First-principles data

formula; space group; functional; cell volume per atom [Å3/atom]
CrMn2Te3; C2/m; MACE-MPA-0 (machine-learned potential); 23.6